At the scalar-relativistic Hartree-Fock level, the isolated neutral B–Hf diatomic system (lowest electronic state found, head-on collision, by centre-of-mass energy) (remark: not checked against measurements; lacks spin-orbit coupling, which matters here) shows a distance of closest approach (at 1 eV) of 1.669 Å, a distance of closest approach (at 3 eV) of 1.562 Å, a distance of closest approach (at 10 eV) of 1.314 Å, a distance of closest approach (at 30 eV) of 1.064 Å, a distance of closest approach (at 100 eV) of 0.823 Å and a distance of closest approach (at 300 eV) of 0.611 Å.

At the scalar-relativistic ωB97M-V level, an isolated pair of neutral Ar and Tl atoms (lowest electronic state found, head-on collision, by centre-of-mass energy) (remark: not checked against measurements) shows a distance of closest approach (at 300 eV) of 0.873 Å, a distance of closest approach (at 1000 eV) of 0.630 Å and a distance of closest approach (at 3000 eV) of 0.4404 Å.